Computed values

Task: estimate the r2SCAN result for SnGe (F-43m) (at 4 GPa).
Answer: V/N 27.0 Å3/atom

Task: estimate the PET-OMAD-S (machine-learned potential) result for ordered W<sub>0.5</sub>Mo<sub>0.5</sub>O<sub>3</sub> (P2<sub>1</sub>) (+1.5% uniaxial strain along [010]).
Answer: V/N 13.8 Å3/atom